Calculated properties

DFT-HSE06 gives a (010)-oriented film of copper antimonide (Cu$_5$Sb) (approximately 8 Å thick, with As on the outermost Sb sites) (remark: doubtful) a work function of 4.41 eV.